Calculated properties

At the HSE06 level, Ni on Zr's site in monoclinic ZrO2 [P21/c] (charge -2, spin 1, about C1 symmetry, nucleus: O with 3 Zr at 2.11 to 2.22 Å and 1 Ni at 2.31 Å, 2.31 Å from the atom with the most spin) shows a smallest-magnitude principal value of the ¹⁷O hyperfine tensor of -8.26 MHz, a ¹⁷O HFC principal value A_ii (second largest in magnitude) of -8.29 MHz, a largest-magnitude principal value of the ¹⁷O hyperfine tensor of -15.5 MHz and a core-polarization contribution to the ¹⁷O isotropic hyperfine coupling constant of 1.29 MHz.
According to RPBE//r2SCAN+rVV10, the etch step *Zn + *SH + HI(g) → *Zn-I + H2S(g) (HI turning SH into H2S) on zinc-blende ZnS(110), with one H2S for each top Zn, a third of them split into SH and H (1.22 nm² cell) (remark: not checked against measurements) has a reaction energy from the separated reactants to the separated products of -0.56 eV, an energy of the separated products relative to the separated reactants, at the most favourable site found of -0.54 eV and an energy of the adsorbed products relative to the separated reactants, before desorption of 0.40 eV.
According to r2SCAN+rVV10, pyridine adsorbed on AlN(0001), with OH on three in four of the top Al atoms and H2O on the rest (not dissociated, surface concentration 1.00E14 cm-2) (remark: the slab has an unscreened polarization field; the surface is metastable, as it has a lower form) has a Bader net charge on the adsorbed molecule or its fragments of 0.09 e and an adsorbate-induced shift of the vacuum level of -1.03 eV.
According to PBE0-D3(BJ)/SMD//B3LYP-D4, Si–N bond cleavage in the silicon nitride cluster model Si(NH₂)₂(OH)-N(SiH₃)₂ by HF with H₃PO₄ in aqueous solution (1 M pre-complexed etchant, +3 explicit H2O, associative route) (remark: this method missed its lab check; in ωB97M-V/SMD it lies below a neighboring minimum, so is no barrier from that side) has a G_rel of the 1st TS (forming Si–O bond, 25 °C, zero at separated reactants) of -3.0 kJ mol⁻¹.
According to optB88-vdW//rev-vdW-DF2, CH₃C(O)₂CHCO* → CH₃C(CH)(O)O* + CO* on Ir(100) (remark: the same calculation in rev-vdW-DF2 missed its lab check) has an activation energy (E_a) relative to the adsorbed reactant state of 0.75 eV.
At the r2SCAN level, one additional H atom incorporated in an amorphous Ru₇₀Ta₃₀ matrix (averaged over cells, excluding ZPE) (remark: this method missed its lab check on diffusion barriers; a learned potential made the glass) shows a solution energy E_sol at the lowest-energy site (per atom, referenced to H₂ gas) of -0.19 eV.
According to G0W0@ωB97X-D3(BJ)//ωB97X-D3(BJ), gaseous Ge(allyl)Me3 (name: (allyl)trimethylgermane) has an IE of occupied level 7, numbered from the top with degenerate levels merged of 14.3 eV, an IE of occupied level 8, numbered from the top with degenerate levels merged of 14.6 eV, an IE of occupied level 9, numbered from the top with degenerate levels merged of 15.8 eV, an IE of occupied level 10, numbered from the top with degenerate levels merged of 16.1 eV and an IE of occupied level 11, numbered from the top with degenerate levels merged of 18.4 eV.
At the r2SCAN level, an O atom (bonded to 4 In; 2.95 Å from the defect) at an O vacancy (charge +2; the missing O was bonded to 2 In, 1 Ga and 1 Zn; nearest metals In at 2.0 Å, Ga at 2.1 Å, In at 2.6 Å, Zn at 2.8 Å and Zn at 3.2 Å) in a-InGaZnO (In:Ga:Zn = 3:1:2) (remark: such values missed their lab check; a learned potential made the glass; includes a lasting rearrangement of the glass) shows a ¹⁷O quadrupolar coupling constant C_Q of 3.08 MHz and an electric field gradient asymmetry parameter of 0.71.
At the r2SCAN-D4/SMD//B3LYP-D4 with no outer waters level, the aqueous conversion of [Sc(NH2O)(H2O)5]²⁺ (distorted pentagonal bipyramidal, singlet, ligand bound by 1 O on N and 1 amine N) to [Sc(NH2O)(H2O)6]²⁺ (dodecahedral, singlet, ligand bound by 1 O on N and 1 amine N) (balanced by liquid water; ligand, in any protonation state: hydroxylamine) (remark: not checked against measurements) shows a standard Gibbs energy change at 25 °C of 8.5 kJ mol⁻¹.
According to HSE06, Ag_Hf in 1T-HfS₂ [P3̄m1, #164] (remark: a lower state may be missing) has a spectral width of the emission at T = 300 K (e⁻ capture, initial q = -1) of 0.40 eV.
At the r2SCAN+rVV10 level, the band of the rock of NH2 bonded to Si (the lower in wavenumber of 2 such; one mode per cell) at the reacting site after the step N-H* + Hf(NMe2)4 → N-Hf(NMe2)3* + HNMe2 on a-Si₃N₄ surface (4.3 NH₂ nm⁻², 4.3 NH nm⁻²) (computational cell 1.2 nm² in area) (remark: such values missed their lab check in r2SCAN+rVV10; one small patch, and a learned potential made the glass; the product may have lower forms) shows an ω_harm of 860 cm⁻¹ and a harmonic frequency with H replaced by D of 688 cm⁻¹.
At the TASK level, N on Si's site near the interface of pseudomorphic Si0.75Ge0.25 on Si(001) (d = 7.2 Å into Si from interface 1, 4 bonded Si neighbours) (remark: one site in one model; shallow levels aren't counted) shows a stable charge state q at E_F = E_V (Si₀.₇₅Ge₀.₂₅) of 0.00 e and an equilibrium charge state with E_F at the conduction band edge of Si₀.₇₅Ge₀.₂₅ of -1 e.